Simulation summary

AlInB₆N₈ (Cm, #8); PBEsol+D3(BJ) (remark: doubtful: it includes the strain energy of another functional's geometry); formation energy referenced to the Pm phases of AlB₃N₄ and InB₃N₄: 20.45 meV per atom